Computed values

gas-phase reaction Si(OMe)3(OPh) → Si(OMe)3 + OPh by PBE0-D3(BJ) -> Si-O internuclear distance to the outgoing ligand in the undissociated reactant 1.636 angstrom, Σ(Wiberg-Mayer bond orders) to the leaving ligand 0.73, relaxed bond force constant k_relaxed for the bond that dissociates 457 N/m, QTAIM charge of the leaving ligand in the reactant -0.83 e, vertical bond dissociation energy, electronic energy only 471 kJ mol⁻¹